Q: What does DFT (PBEsol) give for TiVWCo9 (space group R3m, No. 160)?
A: The lattice parameter along the a axis is 4.982 Å, the length of lattice vector c is 18.14 Å, the crystallographic density Dx is 10.39 g cm⁻³, the average nearest-neighbor distance ⟨dNN⟩ is 2.429 Å and the average distance between Co and its 12 nearest neighbours is 2.481 Å.

Q: What does HSE12s give for BaHg2Ga3 (space group P6/mmm, No. 191)?
A: The calculated Eg is 0.00 eV.

Q: What does DFT-LDA give for the Zr5S2(001) surface (space group C2/c, No. 15) (12.7 Å thin film) (remark: doubtful: it includes the strain energy of another functional's geometry)?
A: The specific surface energy is 1.92 J m-2.

Task: estimate the r2SCAN meta-GGA result for ordered LiBa0.5Sr0.25Ca0.25P (space group C2/m, No. 12).
Answer: incompressibility 45 GPa

Task: estimate the TM result for the (100) surface of Zr2CSi (space group Pmn21) (9.6 Å film).
Answer: calculated Eg 0.00 eV

Task: estimate the r2SCAN meta-GGA result for a substitutional ruthenium impurity at the indium site in Ni3In (space group Pm-3m, No. 221) (12.5% Ru-doped).
Answer: average DOS within approximately ±0.4 eV of the Fermi level 0.747 states/eV per atom, electron spin polarization in an energy window around EF -39.26 %, total magnetic moment per cell 10.56 μ_B and largest single-site spin moment (m_max) 1.470 μ_B

Task: estimate the DFT (PBEsol) result for Sb substituting for As in Cu3AsSe4 (space group P-43m) (1 in 8).
Answer: average DOS within approximately ±0.4 eV of the Fermi level 0.441 states/eV per atom

Task: estimate the HSE06 hybrid DFT result for a substitutional potassium impurity at the sodium site (4-fold site) in Na10SrSn12 (space group I-43m, No. 217) (1 out of 20) (remark: doubtful: it includes the strain energy of another functional's geometry).
Answer: substitutional energy -0.05 eV

Task: estimate the PBEsol+DMFT result for the PdNiP(100) surface (space group P4/nmm, No. 129) (7.1 Å thin film).
Answer: calculated Eg 0.00 eV

Q: What does r2SCAN meta-GGA give for Pd3Cu3Au2 (space group Cmmm, No. 65)?
A: The volume per atom is 14.4 A^3/atom.

Q: What does r2SCAN meta-GGA give for a neutral magnesium-on-manganese antisite in Li2MgMnF6 (space group R3, No. 146) (40-atom cell, chemical potentials of the pure elements)?
A: The defect formation energy is -2.75 eV.

Q: What does HSE06 hybrid DFT give for the Au3Ag2In(001) surface (space group P2/m, No. 10) (12.8 Å thin film) (remark: doubtful: it includes the strain energy of another functional's geometry)?
A: The specific surface energy is 0.73 J m-2.

Q: What does HSE03 give for MgRh2Ni (space group I-4m2) (remark: doubtful: the average over energy may be far from the value at the Fermi level itself, and can even change the other way)?
A: The average DOS within approximately ±0.4 eV of the Fermi level is 0.683 states/eV per atom.

Q: What does r2SCAN meta-GGA give for the orthorhombic V2O5(100) surface (space group Pmmn, No. 59) (5.3 Å thin film)?
A: The valence band maximum below the vacuum level is 8.66 eV.

Task: estimate the HSE06 hybrid DFT result for SrGaSi (space group P-6m2, No. 187).
Answer: average DOS within approximately ±0.2 eV of the Fermi level 0.306 states/eV per atom and ⟨vF⟩ 7.143 10⁵ m/s

Q: What does r2SCAN meta-GGA give for Ti4TaRu3Cu2 (space group R3m, No. 160)?
A: The average DOS within approximately ±0.2 eV of the Fermi level is 0.591 states/eV per atom.